Calculated properties

MACE-MPA-0 (machine-learned potential) run on orthorhombic MnZnB (Cmmm) (remark: without LO-TO splitting) finished: highest optical phonon frequency at Γ = 799 cm^-1